{"formula": "trigonal Cd2HgS2Se", "sg": "P3m1", "xc": "DFT-r2SCAN", "remark": "doubtful: it includes the strain energy of another functional's geometry", "formation energy [eV/atom]": -0.59}
{"formula": "tetragonal WPO5", "sg": "P4/nmm", "xc": "DFT-PBEsol", "formation energy [eV/atom]": -2.17}
{"formula": "hexagonal BeAgAs", "sg": "P63/mmc", "xc": "DFT-PBE", "formation energy [eV/atom]": 0.09}
{"formula": "tetragonal Ga4Cu3Ba", "sg": "P4/mmm", "xc": "DFT-PBE", "formation energy [eV/atom]": -0.19}
{"formula": "orthorhombic ordered PbHf0.5Ti0.5O3", "sg": "Pmm2", "xc": "DFT-PBE", "formation energy [eV/atom]": -2.43}
{"formula": "orthorhombic ordered Hf0.75Zr0.25Se2", "sg": "Pmm2", "xc": "DFT-PBEsol", "formation energy [eV/atom]": -1.05}
{"formula": "trigonal PbAuNd", "sg": "P-3m1", "xc": "r2SCAN+D3(BJ)", "remark": "doubtful: it includes the strain energy of another functional's geometry", "formation energy [eV/atom]": -0.67}
{"formula": "rhombohedral RuMgP2", "sg": "R3m", "xc": "DFT-PBEsol", "formation energy [eV/atom]": -0.06}